First-principles data

| crystal | case | functional | remark | result |
|---|---|---|---|---|
| amorphous phase of Si4O5N2 | reaction Si-O + H2 → Si-H + H-O of one molecule with one Si-O bond, one site selected for a low-lying transition state and product, d(Si–O) = 1.65 Å, ∠Si–O–Si = 91°, attacked Si with 2 O and 2 N neighbors, leaving O with 2 Si | r2SCAN+rVV10 | this method missed its lab check on reaction energies; a learned potential made the glass | reaction free energy ΔG (T = 25 °C, p = 1 bar for each gas) 0.37 eV; reaction free energy ΔG (T = 400 °C, p = 1 bar for each gas) 0.84 eV; reaction free energy ΔG (T = 900 °C, p = 1 bar for each gas) 1.48 eV |
| amorphous phase of Hf2Si2O5N2 | reaction Si-O + H2 → Si-H + H-O of one molecule with one Si-O bond, for a typical Si–O bond of 1.66 Å, with 2 O and 2 N neighbors on the attacked Si and 1 Si and 2 Hf on the leaving O, whose other bonds make angles of 92° and 97° with this bond | r2SCAN+rVV10 | this method missed its lab check on reaction energies; a learned potential made the glass; other bonds change too; the search is unsure in glasses with a metal | reaction free energy ΔG (T = 25 °C, p = 1 bar for each gas) 2.41 eV; reaction free energy ΔG (T = 400 °C, p = 1 bar for each gas) 2.92 eV; reaction free energy ΔG (T = 900 °C, p = 1 bar for each gas) 3.61 eV |
| amorphous phase of GeS2 | reaction S-S + H2 → S-H + H-S of one molecule with one S-S bond, at one 2.05 Å bond picked for a low transition state and as typical, with the attacked S bonded to 1 S and 1 Ge, and the leaving S to 1 S and 1 Ge at an angle of 100° to the bond | r2SCAN+rVV10 | this method missed its lab check on reaction energies; a learned potential made the glass; includes a lasting rearrangement of the glass | reaction free energy ΔG (T = 25 °C, p = 1 bar for each gas) -0.02 eV; reaction free energy ΔG (T = 400 °C, p = 1 bar for each gas) 0.40 eV; reaction free energy ΔG (T = 900 °C, p = 1 bar for each gas) 0.95 eV |
| amorphous phase of La2Si2O7 | reaction Si-O + HF → Si-F + H-O of one molecule with one Si-O bond, single reaction site chosen for low E_product, 1.64 Å bond, first shell of attacked Si: 4 O, of leaving O: 1 Si and 2 La, θ at O = 96° and 108° relative to the bond | r2SCAN+rVV10 | this method missed its lab check on reaction energies; a learned potential made the glass; other bonds change too; the search is unsure in glasses with a metal | reaction free energy ΔG (T = 25 °C, p = 1 bar for each gas) -0.89 eV; reaction free energy ΔG (T = 400 °C, p = 1 bar for each gas) -0.34 eV; reaction free energy ΔG (T = 900 °C, p = 1 bar for each gas) 0.36 eV |
| porous organosilicate glass (SiCOH) with a CH3:Si ratio of 2:3 (Si27C18O45H54 model) | reaction Si-CH3 + H2S → Si-SH + CH4 of one molecule with one Si-CH3 bond, at one 1.84 Å bond picked as typical, with the attacked Si bonded to O at 1.62, O at 1.62, O at 1.64 and C at 1.84 Å, and the leaving C to H at 1.09, H at 1.09, H at 1.10 and Si at 1.84 Å at angles of 111°, 111° and 111° to the bond | r2SCAN+rVV10 | this method missed its lab check on reaction energies; the glass is a bond-switching model | ΔrG at 25 °C and gas partial pressures of 1 bar each, with the by-product released as a gas -0.52 eV; ΔrG at 400 °C and gas partial pressures of 1 bar each, with the by-product released as a gas -0.45 eV; ΔrG at 900 °C and gas partial pressures of 1 bar each, with the by-product released as a gas -0.35 eV |
| amorphous phase of As2Se3 | reaction As-As + H2 → As-H + H-As of one molecule with one As-As bond, at one 2.54 Å bond picked for a low product, with the attacked As bonded to 2 Se and 1 As, and the leaving As to 2 Se and 1 As at angles of 84° and 114° to the bond | r2SCAN+rVV10 | this method missed its lab check on reaction energies; a learned potential made the glass | reaction free energy ΔG (T = 25 °C, p = 1 bar for each gas) 0.58 eV; reaction free energy ΔG (T = 400 °C, p = 1 bar for each gas) 1.03 eV; reaction free energy ΔG (T = 900 °C, p = 1 bar for each gas) 1.62 eV |
| amorphous Ga2O3 | reaction Ga-O + NH3 → Ga-NH2 + H-O of one molecule with one Ga-O bond, at one 1.79 Å bond picked for a low transition state and for a low product, with the attacked Ga bonded to 4 O, and the leaving O to 2 Ga at an angle of 103° to the bond | r2SCAN+rVV10 | this method missed its lab check on reaction energies; a learned potential made the glass; other bonds change too; the search is unsure in glasses with a metal; the attacked bond doesn't fully break; includes a lasting rearrangement of the glass | reaction free energy ΔG (T = 25 °C, p = 1 bar for each gas) -0.59 eV; reaction free energy ΔG (T = 400 °C, p = 1 bar for each gas) 0.04 eV; reaction free energy ΔG (T = 900 °C, p = 1 bar for each gas) 0.85 eV |